First-principles data

| compound | case | theory | remark | result |
|---|---|---|---|---|
| wurtzite-structure ZnO containing 16.7 at.% sodium and 16.7 at.% yttrium relative to total cations | unstressed, one Zn32Na8Y8O48 SQS, uniform polarity inversion across the flat-layer hexagonal state | r²SCAN+rVV10 | not checked against measurements | polarization reversal barrier 36.3 meV per formula unit; ΔE between final and initial polarization states, E_final − E_initial, with dopants kept on their original sites -7.1 meV per formula unit; c-axis spontaneous polarization, half the polarization change on switching 64.1 μC cm⁻² |
| polar orthorhombic (Pca21) Hf0.5Zr0.5O2 with Sr on 3.12% of the cation sites and compensating vacancies on 1.56% of the O sites | (111) film at +2% biaxial strain, one quasi-random Zr16Hf15SrO63 cell, lowest unconstrained path found for polarization reversal in 32 formula units | GGA-PBEsol | not checked against measurements | polarization reversal barrier 20.9 meV per formula unit |
| wurtzite GaN with Cr on 25% of the cation sites | stress-free, one quasi-random Ga36Cr12N48 cell, lowest unconstrained path found for polarization reversal in 48 formula units | GGA-PBEsol | not checked against measurements; a structure has almost no gap, so the k-mesh may be too coarse; an electronic state is unsure | polarization reversal barrier 94.5 meV per formula unit |
| scandium-doped HfO2 in the polar Pca2_1 phase, Sc on 6.25% of cation sites with compensating V_O on 1.56% of O sites | (111) film, -3% biaxial strain, one Hf30Sc2O63 SQS, lowest-barrier unconstrained switching path found, 32 f.u. | HSE06 on r²SCAN+rVV10 geometries | not checked against measurements; the path passes a structure below both polar states | polarization reversal barrier 14.1 meV per formula unit |
| wurtzite Zn0.67Mg0.33O doped with Zr (4.17% of cation sites), charge-compensated by cation vacancies (4.17% of cation sites) | zero stress, single Zn28Mg16Zr2O48 SQS, lowest-energy unconstrained switching path found, 48 f.u. reversed | r²SCAN | not checked against measurements | polarization reversal barrier 19.6 meV per formula unit |
| Be-doped wurtzite ZnO with Be on 8.33% of cation sites | biaxially strained (-2%) (0001) film, single Zn44Be4O48 SQS, coherent polarization reversal through the layered hexagonal phase | r²SCAN | not checked against measurements | polarization reversal barrier 316.7 meV per formula unit; ΔE between final and initial polarization states, E_final − E_initial, with dopants kept on their original sites 0.0 meV per formula unit; c-axis spontaneous polarization, half the polarization change on switching 95.9 μC cm⁻² |
| wurtzite AlN with Zn on 16.7% of the cation sites and Ti on 16.7% of the cation sites | (0001) film at -1% biaxial strain, one quasi-random Al32Zn8Ti8N48 cell, uniform polarization reversal through the layered hexagonal structure | GGA-PBEsol | not checked against measurements | polarization reversal barrier 365.0 meV per formula unit; ΔE between final and initial polarization states, E_final − E_initial, with dopants kept on their original sites -2.2 meV per formula unit; c-axis spontaneous polarization, half the polarization change on switching 133.1 μC cm⁻² |
| polar orthorhombic (Pca21) HfO2 with N on 3.12% of the anion sites and H on 3.12% of the anion sites | σ = 0, Hf32O60N2H2 cell, uniform +P → tetragonal → −P switching | r²SCAN | not checked against measurements | polarization reversal barrier 79.6 meV per formula unit; ΔE between final and initial polarization states, E_final − E_initial, with dopants kept on their original sites 14.7 meV per formula unit; c-axis spontaneous polarization, half the polarization change on switching 49.0 μC cm⁻² |